Computed values

InP (F-43m) with Ti on 3.12% of the In sites (6.1×10²⁰ cm⁻³), periodic array of neutral dopants, at the undoped r2SCAN+rVV10 lattice, site symmetry -42m, no spin-orbit coupling | LAK on r²SCAN geometries (remark: not checked against measurements; another form is close in energy, and other methods may prefer it) | band velocity relative to the undoped band's (corrected for the array's band folding, conduction band, at the level that one electron per dopant would reach): 0.93 | spectral weight kept by the unfolded band (conduction band, at the level that one electron per dopant would reach): 80 % | share of the band on Ti (conduction band, at the level that one electron per dopant would reach): 14 % | share of the band on the replaced atom before doping (conduction band, at the level that one electron per dopant would reach): 1.9 %
clean monoclinic HfO2 (-111) surface, reaction H2O → OH* + H* (dissociative adsorption), simulation box cross-sectional area: 1.31 nm2 | transition-state theory on HSE06-D3(BJ)//r²SCAN+rVV10 (remark: r2SCAN+rVV10 missed its lab check on barriers; a lower path may exist) | log10 of the rate constant of crossing the barrier in s⁻¹ (from the adsorbed state, 100 °C): 9.2 | log10 of the rate constant of crossing the barrier in s⁻¹ (from the adsorbed state, 200 °C): 10.0 | log10 of the rate constant of crossing the barrier in s⁻¹ (from the adsorbed state, 300 °C): 10.5 | log10 of the rate constant of crossing the barrier in s⁻¹ (from the adsorbed state, 400 °C): 10.9
α-quartz SiO2 in P3221, F on O's site next to a vacancy of O, net spin 1 μB at charge 0 and 0 μB at charge -1, in a metastable form at charge -1 | HISS (remark: such values missed their lab check) | vertical emission energy if radiative (electron capture at charge 0): 0.43 eV | vertical photoionization energy (electron release from charge -1): 3.38 eV | vertical emission energy if radiative (hole capture at charge -1): 5.60 eV | vertical photoionization energy (hole release from charge 0): 8.54 eV
Cu in #225, Nb randomly substituted for Cu, 2.9 defects per 100 lattice sites, static lattice, directionally averaged | PBEsol + Kubo-Greenwood | residual resistivity: 39.8 μΩ cm | residual resistivity per defect concentration: 14 μΩ cm per % of sites
non-crystalline SiCN hydrogenated to 21 at.% H (cell formula Si46N32C26H28), reaction Si-H + HCl → Si-Cl + H2 of one molecule with one Si-H bond, lowest located in a site search for this bond type | PBE0-D3(BJ) on r²SCAN+rVV10 geometries (remark: barely checked against measurements; the glass is a bond-switching model; this glass's gap and easiest reactions may be those of defects; probably about 0.2 eV too low, to judge by coupled cluster on molecules) | transition-state energy (relative to the free gas and the empty glass): 0.79 eV
uncovered (111) face of aluminum, C atom (in C5H5; bonded to H and 2 C, and to Al of the surface) of the adsorbed product of the step CoCp2 → Co(C5H5)* + C5H5*, adsorption density 0.91 nm⁻² | RPBE ΔSCF on r²SCAN+rVV10 geometries (remark: its lab check passed, but had no case like this; the product may have lower forms) | core-level C 1s binding energy (from the Fermi level, calibrated to one measured line): 284.22 eV
amorphous Ga-Zn oxide (Ga:Zn = 5:1), O atom (bonded to 3 Ga; 3.26 Å from the defect) at an O vacancy holding two H (charge 0; as two H on metals; the missing O was bonded to 3 Ga; nearest metals Ga at 1.7 Å, Ga at 1.9 Å, Ga at 2.3 Å, Ga at 3.3 Å and Ga at 3.4 Å) | r2SCAN (remark: such values missed their lab check; a learned potential made the glass) | quadrupole coupling C_Q of ¹⁷O: 6.46 MHz | field-gradient asymmetry η: 0.23
chlorine-passivated (2×1) reconstruction of the germanium (001) surface, outside the reaction site, reaction BCl3(g) → BCl2* + Cl* (dissociative adsorption) at the two atoms of one dimer (bare Ge and bare Ge), slab model with a 2.56 nm² lateral cell | HSE06-D3(BJ)//r²SCAN+rVV10 with a ωB97M-V cluster correction (remark: r2SCAN+rVV10 missed its lab check on barriers; a barrierless path may exist) | activation barrier (from the adsorbed state): 0.25 eV | transition-state energy (relative to the separated reactants): -0.39 eV | reverse barrier: 0.86 eV | overall barrier (largest rise from any state to a later one): 0.25 eV
Si, interstitial Li complexed with a substitutional Pt dopant (Li_{i}–Pt_{Si}), charge +1, atom: Si with 1 Pt at 2.36 Å, 3 Si at 2.38 Å and 1 Li at 2.68 Å, 2.4 Å from the defect | r²SCAN ΔSCF (remark: such values missed their lab check; the ground state's spin is unsure; one k-point can split like atoms by about 0.3 eV; the frozen core may make Si's shifts 10 to 20% too large) | initial-state part of the Si 2p shift (relative to the perfect crystal): 0.65 eV
uncovered (0001) face of ruthenium, intact adsorbed NiCp2, adsorption density 0.99 nm⁻² | r²SCAN on r²SCAN+rVV10 geometries (remark: partly dissociated, with a bond stretched by over 18%) | work function with the adsorbate: 3.68 eV
4H-SiC in P63mc, Be on Si's site next to Cl on C's site, 4H polytype, charge 0, spin 1/2, on the hexagonal site of C and the quasi-cubic site of Si, about C1 symmetry, nucleus: C with 4 Si at 1.86 to 1.90 Å, 4.38 Å from the atom with the most spin | r²SCAN on HSE06 geometries | net spin on the atom (in its Voronoi cell): 0.013 electrons
clean Ag(111) single-crystal surface, ordered monolayer of the carboxylic acid C12H24O3 (R-COOH → RCOO* + ½ H2, R = 11-hydroxyundecyl) | BEEF-vdW on rev-vdW-DF2 geometries (remark: this kind of calculation missed its lab check) | packing density with the lowest energy per molecule (out of 3.97, 4.63 and 5.56): 4.63 molecules/nm²
a-InGaZnO (In:Ga:Zn = 1:4:1), O atom (bonded to 3 Ga; 3.48 Å from the defect) at interstitial H (charge -1; as H on metal; nearest metals Ga at 1.6 Å, Zn at 1.8 Å, Ga at 2.8 Å, Ga at 2.9 Å and Ga at 3.0 Å) | r2SCAN (remark: not checked against measurements; a learned potential made the glass; usually not the lowest form at this charge; without the cell's charged background, about 0.2 eV higher per unit of positive charge; with the core hole its sign may differ) | initial-state O 1s binding-energy shift (relative to its element's mean in the defect-free film): -0.32 eV | initial-state O 1s binding-energy shift (relative to the same atom without the defect): 0.01 eV
a-InGaO (In:Ga = 1:2), O atom (bonded to 1 In and 2 Ga; 3.44 Å from the defect) at interstitial H (charge +1; as a hydroxyl; nearest metals Ga at 2.3 Å, Ga at 2.7 Å, In at 2.7 Å, Ga at 2.8 Å and Ga at 2.9 Å) | r2SCAN (remark: not checked against measurements; a learned potential made the glass; includes a lasting rearrangement of the glass; without the cell's charged background, about 0.2 eV higher per unit of positive charge; with the core hole its sign may differ) | initial-state O 1s binding-energy shift (relative to its element's mean in the defect-free film): 0.45 eV | initial-state O 1s binding-energy shift (relative to the same atom without the defect): 0.01 eV
bare amorphous Al2O3, etch step (*Br)(*O)(*OH)2AlBr2 → the surface without it + AlBr3(g) (AlBr3 leaving; once the site has reacted with 3 HBr), at the Al that starts bonded to O at 1.86, O at 1.92, O at 1.96, Br at 2.42, Br at 2.60 and Br at 2.65 Å, whose 1.92 Å bond breaks, whose 1.86 Å bond breaks, whose 1.96 Å bond breaks, 1.11 nm² cell | r²SCAN+rVV10 (remark: one patch of a glass that a learned potential made; the saddle covers only part of the step; the saddle may be that of another motion) | change in the cell's outward dipole (at the transition state, from the surface before the step): 0.37 e Å
WC in #187, Fe diffusion by exchange with a vacancy, occupying the W lattice site, associated with a missing W atom | PBEsol on r²SCAN geometries (remark: not checked against measurements; activation energies built on it missed their lab check) | migration barrier (within the (001) plane): 3.65 eV | upper bound on the migration barrier (in all three dimensions): 4.09 eV | top of the highest hop in which the guest moves (above the lowest guest-vacancy pair): 2.71 eV
fluorinated wurtzite ZnO(0001), with 5.6 bridging F per nm², recoil ejection of ZnF from the surface, kick along the outward normal to the group ZnF as a whole with ligands that it shared with its neighbours, which has 3 Zn-O, 1 Zn-F and 2 F-Zn bonds to the surface and whose Zn lies 1.10 Å below the highest atom, 1.08 nm² cell at 0 K, one trajectory after a recoil of 6.233 eV, the departing fragment being the kicked atoms with any ligands that hung on them, less any that have broken away | r²SCAN molecular dynamics (remark: may be off, as the trajectory didn't conserve energy well) | kinetic energy of the departing fragment along the normal (at 198.92 fs): 0.34 eV
Bi_B–V_N complex in free-standing monolayer h-BN | HSE06 (remark: depends on the cell's size; not checked against measurements) | formation energy when neutral (from solid Bi, α-B and N2 gas): 9.77 eV
ordered Hf0.5Zr0.5O2 in #7, Sr substitutional on Hf (Sr_{Hf}), spin magnetic moments of 2 and 1 μB in charge states +2 and +1, respectively | DD-r²SCAN (remark: the same atoms are lower as another defect; from an extrapolated curve; such barriers missed their lab check, and real ones can be far lower) | classical capture barrier from the configuration-coordinate curves (electron capture at charge +2): 2.38 eV
cubic Y2O3, O self-interstitial complexed with an O self-interstitial (O_{i}–O_{i}), charge +1, spin 1/2, about C1 symmetry, nucleus: O with 1 O at 1.46 Å and 3 Y at 2.22 to 2.37 Å, part of the defect, 3.72 Å from the atom with the most spin | DD-PBE0 on HSE06 geometries | isotropic ¹⁷O hyperfine coupling a: 0.17 MHz | axial ¹⁷O hyperfine coupling b (A∥ = a + 2b): -0.24 MHz | quadrupole coupling eQVzz/h of ¹⁷O: -19.0 MHz | net spin on the atom (in its Voronoi cell): 0.000 electrons
a-InGaZnO (In:Ga:Zn = 3:1:1), O atom (bonded to 2 In and 1 Ga; 3.18 Å from the defect) at an O vacancy (charge +2; the missing O was bonded to 4 In; nearest metals In at 2.2 Å, In at 2.6 Å, In at 2.7 Å, In at 3.1 Å and In at 3.6 Å) | HSE06 on r²SCAN geometries (remark: such values missed their lab check; a learned potential made the glass) | quadrupole coupling C_Q of ¹⁷O: 5.47 MHz
rutile GeO2, interstitial Ar (Ar_{i}) | HSE06 (remark: the carriers may be the host's own; a lower state may be missing; the guest may have taken a host atom's site; the host's gap may be too narrow; this method missed its lab check) | transition level above valence band (+2/0): 2.20 eV | transition level below conduction band (+2/0): 1.58 eV
monolayer TiOF2 (NbOI2 type), optimized after seeding polar displacements | PBEsol with spin-orbit coupling (remark: not checked against measurements; the polar form is unstable; another form is lower than the polar one) | valence band maximum relative to the vacuum above (at Γ): -8.051 eV | conduction band minimum relative to the vacuum above (at Γ): -5.112 eV
a-InZnO (In:Zn = 5:1), In atom (bonded to 5 O; 3.10 Å from the defect) at interstitial H (charge +1; as a hydroxyl; nearest metals In at 2.6 Å, In at 2.7 Å, In at 2.7 Å, In at 2.8 Å and In at 2.8 Å) | r2SCAN (remark: such values missed their lab check, which had only other elements; a learned potential made the glass) | quadrupole coupling C_Q of ¹¹⁵In: 218 MHz | field-gradient asymmetry η: 0.68
CH3CHCH3 adsorbed on the Si/Ti-terminated Ti5Si3(0001) surface | r²SCAN+rVV10//rev-vdW-DF2 (remark: the same calculation in rev-vdW-DF2 missed its lab check; run without spin, with rev-vdW-DF2's change with spin added; the program warned about an electronic state) | formation energy (against CH4(g) and H2(g)): 0.54 eV
amorphous In-Ga-Zn oxide (In:Ga:Zn = 3:2:1), In atom (neighbours O at 2.10, 2.13, 2.14 and 2.34 Å; H at 1.77 Å; nearest metal Zn at 2.93 Å; 1.77 Å from the defect) at an O vacancy holding one H (charge -1; as H on metal; the missing O was bonded to 2 In, 1 Ga and 1 Zn; nearest metals Ga at 1.6 Å, In at 2.1 Å, In at 2.2 Å, Zn at 2.9 Å and Zn at 3.0 Å) | LAK on r²SCAN geometries (remark: such values missed their lab check, which had only other elements; a learned potential made the glass; it may ionize in a larger cell; metals trap two of the electrons, and in HSE06 such forms are almost never as stable as charge +1; the sign means little, as η is near 1) | quadrupole coupling C_Q of ¹¹⁵In: 374 MHz | field-gradient asymmetry η: 0.99
bare Ir(111), surface Ir atom (bonded to H and 9 Ir; level with the adsorbate-free surface's top heavy atom; one of 3 alike) beside the adsorbed product of the step OMe* → H2C=O* + H* (earlier: OMe is adsorbed alone), coverage 0.98 per nm² | r²SCAN+rVV10 (remark: the product may have lower forms) | bond length Ir-H: 1.91 Å | shortest bond length Ir-Ir: 2.68 Å | longest bond length Ir-Ir: 2.77 Å
polar o-ZrO2 co-doped on the cation sublattice with La (12.5%) and Mo (6.25%), zero stress, single Zr26La4Mo2O64 SQS, single domain, axis 1 ∥ long axis, axis 3 ∥ P (fluorite reference) | r2SCAN (remark: not checked against measurements) | elastic constant C44: 62 GPa | elastic constant C55: 42 GPa | elastic constant C66: 81 GPa
MgO, Ti substitutional on Mg complexed with a B substitutional on Mg (Ti_{Mg}–B_{Mg}), charge -1, Cs symmetry, local vibrational mode: the only one, mainly a stretch of O-B | r2SCAN (remark: its lab check passed, but had no case like this) | harmonic wavenumber: 1062 cm-1 | harmonic wavenumber (¹⁰B in place of ¹¹B at the defect's B): 1089 cm-1 | harmonic wavenumber (¹⁸O in place of ¹⁶O at an O 1.37 Å from the defect's B): 1035 cm-1
amorphous Ga-Zn oxide (Ga:Zn = 1:5), Zn atom (bonded to 4 O; 2.52 Å from the defect) at an O vacancy holding one H (charge +1; as H on metal; the missing O was bonded to 1 Ga and 3 Zn; nearest metals Ga at 1.8 Å, Zn at 2.0 Å, Zn at 2.5 Å, Zn at 2.7 Å and Ga at 3.2 Å) | r2SCAN (remark: not checked against measurements; a learned potential made the glass; without the cell's charged background, about 0.2 eV higher per unit of positive charge; with the core hole its sign may differ) | initial-state Zn 1s binding-energy shift (relative to its element's mean in the defect-free film): 0.56 eV | initial-state Zn 1s binding-energy shift (relative to the same atom without the defect): 0.30 eV
Si-Si scission by OH⁻(aq) (Si model cluster: Si(OH)3-SiF3), microsolvated by 3 extra waters, 1 mol/L etchant, associative route | PBE0-D3(BJ)/SMD//B3LYP-D4 (remark: this method missed its lab check) | Gibbs energy of the fourth transition state relative to the separated reactants (Si-O forms and 2 H transfers, 25 °C): -2.3 kJ/mol | Gibbs energy of the product complex relative to the separated reactants (25 °C): -105.3 kJ/mol
zinc-blende InP in F-43m, Be on In's site next to O on P's site, charge 0, C3v symmetry, local vibrational mode: the 5th highest of 8, mostly of atoms other than the defect's Be and O, 2-fold degenerate, in a phonon gap | r2SCAN | share of the mode's kinetic energy (on a P 2.17 Å from the defect's Be, the highest in share of 3 such): 0.18 | share of the mode's kinetic energy (on a P 2.17 Å from the defect's Be, the 2nd highest in share of 3 such): 0.17 | share of the mode's kinetic energy (on a P 2.17 Å from the defect's Be, the 3rd highest in share of 3 such): 0.16 | share of the mode's kinetic energy (on a nearby P, the higher in share of 2 such): 0.04 | share of the mode's kinetic energy (on a nearby P, the lower in share of 2 such): 0.04